DFT results

## Mo2N (space group R-3m), (11-20) surface, 5.8 Å film
r²SCAN results
work function Φ: 4.00 eV
measured: Mo2N (phase not stated): work function = 5.33 eV

## Ca3GeO (space group Imma), Sb substituting for Ge, 1 in 6
DFT-LDA results
calculated gap between the highest occupied and lowest unoccupied levels: 0.000 eV

## TiVO4 (space group Pmn21), (100) surface, 5.8 Å film
r²SCAN results
remark: doubtful: it includes the strain energy of another functional's geometry
γ_surf: 1.15 J m⁻²

## In3Ga2AlP6 (space group P3m1), Si substituting for Ga (site 1 of 2), 1 in 6
revPBE+D3(BJ) results
remark: doubtful: the moment doesn't fit the electron count, so bands are partly filled on this k-mesh
net spin magnetisation per cell: 0.555 μB
largest local spin magnetic moment μ_spin: 0.117 μB

## CoNiSi4(001) slab (space group C2/m, #12), slab thickness = 19.3 Å
GGA-PBEsol results
γ_surf: 2.02 J m⁻²

## rock-salt zinc monoxide(001) slab, slab thickness = 10.7 Å
rSCAN results
conduction band minimum below the vacuum level: 3.97 eV
measured: ZnO (P63mc): electron affinity = 4.3 eV (n-type)

## NaCl-type indium(II) telluride(001) slab, slab thickness = 15.7 Å
GGA-PBE results
γ_surf: 0.19 J m⁻²

## carborundum (space group P3m1, #156), boron atom occupying a carbon lattice site (site 2 of 5), 1 in every 20 substituted
PBE+D3(BJ) results
remark: doubtful: it includes the strain energy of another functional's geometry
energy of substitution: 2.12 eV

## W3MoS6O2 (space group Cm, #8)
r²SCAN results
CBM effective mass: 0.91 m_0

## ordered Cs0.5K0.5Br (space group P4/mmm, #123)
GGA-PBE results
V/N: 38.3 Å³ per atom

## NiFe (space group Pmmn, #59)
GGA-PBEsol results
a-axis lattice constant: 2.504 Å
cell parameter along the b axis: 3.402 Å
lattice constant c: 5.072 Å
crystal density: 8.803 g/cm3
mean nearest-neighbour (NN) spacing: 2.434 Å
shortest interatomic distance: 2.434 Å
measured: NiFe (tetrataenite, P4/mmm): density = 8.275 g/cm³ (calculated from cell)

## Fe2Ni (space group I4/mmm), (110) surface, 8.8 Å film
GGA-PBEsol results
magnetic moment: 2.02 μB per atom

## ScBiFe2O6 (space group R3, #146)
GGA-PBEsol results
largest local spin magnetic moment μ_spin: 3.699 μB

## IrMoO5 (space group Amm2, #38)
PET-OMAD-S (machine-learned potential) results
K_0: 199 GPa

## GaAl2Bi3 (space group Imm2), (010) surface, 20.2 Å film
rev-vdW-DF2 results
conduction band minimum below the vacuum level: 4.37 eV

## ScNbS4 (space group P2/m, #10), freestanding sheet, layer count 3
PBE+D3(BJ) results
mean nearest-neighbour (NN) spacing: 2.459 Å
vertical distance between the top and bottom atoms: 14.12 Å
mean layer spacing: 5.598 Å